Simulation summary

AlGaN2 (100) [wurtzite (11-20)]/Cu3NbS4 (110) interface; r2SCAN+rVV10; separation work: 0.91 J m⁻²; shortest interatomic distance across the interface: 1.91 angstrom; interface dipole Δ: -0.17 eV
YOF (0001)/Bi4O7 (010) heterostructure; r2SCAN+rVV10 with HSE06 band edges; Ev(YOF) - Ev(Bi4O7): -2.41 eV; Ec(YOF) - Ec(Bi4O7): 2.16 eV
Cu2ZnSiTe4 (001)/RbDyO2 (0001) interface; r2SCAN+rVV10; separation work: 0.25 J m⁻²; shortest interatomic distance across the interface: 3.78 angstrom; interface dipole Δ: 2.20 eV
monoclinic Al2O3 (100)/PrScO3 (101) heterostructure; r2SCAN+rVV10 with HSE06 band edges (remark: 4f levels left out); Ev(Al2O3) - Ev(PrScO3): -0.55 eV; Ec(Al2O3) - Ec(PrScO3): 0.02 eV
ZrAg/SiGe (110) contact; r2SCAN with HSE06 band edges (remark: this method failed its lab check); electron injection barrier: 0.49 eV; hole injection barrier: 0.54 eV
ZrSi2 (021)/MoB (001) interface; r2SCAN+rVV10; separation work: 3.14 J m⁻²; shortest interatomic distance across the interface: 1.89 angstrom; ΔΦ (ZrSi2 relative to MoB): 0.27 eV
HoRh (110) deposited on Si3Ge (112) [diamond structure (110)]; r2SCAN+rVV10 with HSE06 band edges (remark: this method failed a lab check: a barrier's change between two metals on one substrate; 4f levels left out); electron injection barrier: 0.43 eV; hole injection barrier: 0.40 eV
crystalline Nb3HfC4/ZrO2 interface, interfacial oxygen 7 nm⁻²; r2SCAN (remark: a learned potential made the glass; this method failed its lab check); EWF: 3.806 eV
TaAs2 (20-1) deposited on Sr3SiO (100); r2SCAN+rVV10 with HSE06 band edges (remark: this method failed a lab check: a barrier's change between two metals on one substrate); electron injection barrier: 0.83 eV; hole injection barrier: -0.14 eV
P63/mmc WSe2(0001) on P4/nmm LaCuOS(001); r2SCAN+rVV10; separation work: 0.67 J m⁻²; shortest interatomic distance across the interface: 2.37 angstrom; interface dipole Δ: -0.37 eV
Bi (0001) on TiO2-ended cubic perovskite-structured BaTiO3 (001); r2SCAN+rVV10; interfacial separation: 2.62 angstrom
ZrO1.71N0.19/1L MoS2 heterojunction; r2SCAN (remark: a learned potential made the glass; this method failed its lab check); dielectric layer mass density: 5.186 g cm⁻³; electronic contribution to the insulator's dielectric constant: 4.748
Pt2B (10-10) deposited on ZnGa2O4 (111); r2SCAN+rVV10 with HSE06 band edges (remark: this method failed a lab check: a barrier's change between two metals on one substrate); electron injection barrier: 1.04 eV; hole injection barrier: 3.38 eV
HfGe2 (010) deposited on rhombohedral MoS2 (0001); r2SCAN+rVV10 with HSE06 band edges (remark: this method failed a lab check: a barrier's change between two metals on one substrate); electron injection barrier: 0.40 eV; hole injection barrier: 1.01 eV
Sr2Si (100)/YN (100) heterostructure; r2SCAN+rVV10 with HSE06 band edges; Ev(Sr2Si) - Ev(YN): 1.48 eV; Ec(Sr2Si) - Ec(YN): 1.21 eV
R-3m KPrTe2(0001) on Fm-3m ZrO2(111); r2SCAN+rVV10 with HSE06 band edges (remark: 4f levels left out); Ev(KPrTe2) - Ev(ZrO2): 4.74 eV; Ec(KPrTe2) - Ec(ZrO2): 1.35 eV